DFT results

We ran HSE12s on reidite-type HfSiO<sub>4</sub> and found that its calculated minimum direct band gap is 7.127 eV.
We ran r2SCAN on orthorhombic Al<sub>2</sub>Ga<sub>2</sub>N<sub>3</sub>As (space group Pmm2) and found that its unit-cell edge length a is 3.349 angstrom, its unit cell dimension b is 3.371 angstrom, its unit-cell edge length c is 9.389 angstrom, its theoretical density is 4.862 g cm⁻³ and its average nearest-neighbor distance is 1.999 angstrom.
When rhombohedral Al<sub>5</sub>P<sub>4</sub>Sb (space group R3m) (under biaxial strain of +1% in the (0001) plane) is calculated with PBEsol (remark: doubtful: the gap is so narrow that the bands may be crossed or inverted), the calculated minimum direct band gap is 0.680 eV.
When BaCuGe3 (space group I4mm) is calculated with optPBE-vdW, the V/N is 22.1 Å^3/atom.
When monoclinic SnHfCa<sub>2</sub>O<sub>6</sub> (space group C2/m) (using the Sr<sub>2</sub>HfSnO<sub>6</sub> cell parameters) is calculated with HSE06, the calculated minimum direct band gap is 5.419 eV.
When cubic Ni<sub>7</sub>Co (space group Fm-3m) is calculated with PBEsol+DMFT, the largest long-lived d-shell local moment in the paramagnetic state is 1.409 Bohr magnetons, the maximum instantaneous local moment of a d shell is 1.803 Bohr magnetons and the quasiparticle mass enhancement 1/Z is 2.677.
When tetragonal Mg<sub>2</sub>GeSiP<sub>4</sub> (space group I-4) is calculated with PBEsol, the Debye temperature Θ<sub>D</sub> from the average sound velocity is 409.6 K.
We ran r2SCAN on tetragonal Al<sub>2</sub>B<sub>3</sub>N<sub>5</sub> (space group I-4m2) (at 8 GPa) and found that its minimum optical phonon frequency ω<sub>min</sub> at the Γ point (imaginary modes negative) is 220.6 cm-1, its average high-frequency dielectric constant is 4.478, its isotropically averaged refractive index n(λ → ∞) is 2.116 and its optical birefringence (extraordinary minus ordinary) is -0.017.
We ran HSE06 on tetragonal GaAuNi<sub>2</sub> (space group P4/mmm) (under biaxial strain of -1.2% in the (001) plane) and found that its calculated band-gap energy is 0.00 eV.
We ran HSE06 on ZrAs (space group R3m) (remark: doubtful: it includes the strain energy of another functional's geometry) and found that its energy relative to the P63/mmc phase is 37.77 meV/atom.
When orthorhombic Cd<sub>2</sub>SrO<sub>3</sub> (space group Immm) is calculated with HSE06 (remark: doubtful: it includes the strain energy of another functional's geometry), the E<sub>f</sub> is -1.56 eV/atom.
When tetragonal Al<sub>2</sub>GaN<sub>2</sub>As (space group I-4m2) is calculated with PET-OMat-S (machine-learned potential), the bulk modulus B<sub>0</sub> is 119 GPa.
When cubic Zr<sub>3</sub>GeO<sub>8</sub> (space group P-43m) is calculated with HSE06, the calculated band-gap energy is 5.75 eV.
We ran r2SCAN on monoclinic MoHfGe<sub>4</sub> (space group C2/m) and found that its V/N is 16.4 Å^3/atom.
We ran OFR2 on cubic Al<sub>2</sub>Hg (space group Fm-3m) and found that its V/N is 20.1 Å^3/atom.
We ran HSE06 on PtAg3 (space group Pm-3m) and found that its minimum optical phonon frequency ω<sub>min</sub> at the Γ point (imaginary modes negative) is 111.0 cm-1.
When rhombohedral Al<sub>9</sub>LaSr<sub>2</sub> (space group R-3m) is calculated with r2SCAN, the V/N is 21.6 Å^3/atom.
When Pb4S3Se (space group R3m) is calculated with HSE06 (remark: doubtful: the cells may differ in a second way, such as a distortion that only some of them made, so their differences needn't come from the stated change), the calculated band-gap energy is 1.87 eV.
When cubic ZnCuNiMg (space group F-43m) (at 5 GPa) is calculated with LDA, the minimum optical phonon frequency ω<sub>min</sub> at the Γ point (imaginary modes negative) is 170.3 cm-1.
When Ca4MgTe5 (space group Immm) is calculated with r2SCAN, the E<sub>f</sub> is -1.72 eV/atom.
We ran r2SCAN on B11 AuTi and found that its E<sub>f</sub> is -0.48 eV/atom.
We ran r²SCAN+rVV10 on orthorhombic CuCo<sub>3</sub>Ti<sub>4</sub> (space group Pmmm) ([100], [010] shear strain component = +3%) (remark: doubtful) and found that its density of states N(E) averaged over approximately E<sub>F</sub> ± 0.2 eV is 0.609 states/eV per atom, its near-E<sub>F</sub> spin polarization is 44.52 %, its largest single-site spin moment (m<sub>max</sub>) is 1.445 Bohr magnetons, its energy relative to the unstrained structure is 3.471 meV/atom and its τ<sub>shear</sub> is 2.764 GPa.
When Bi₄SOSe₂Cl₄ (space group Cm) is calculated with r²SCAN+D3(BJ), the mean separation ⟨d⟩ between sulfur and its 3 closest neighbors is 2.841 angstrom and the mean separation ⟨d⟩ between oxygen and its 3 closest neighbors is 2.266 angstrom.
We ran PBEsol on Ga2AlN2P (space group Imm2) (+2.4% biaxial strain in the (001) plane) and found that its longest P bond length in the first coordination shell is 2.328 angstrom and its out-of-plane strain ε<sub>⊥</sub> for the (001) orientation is -2.711 %.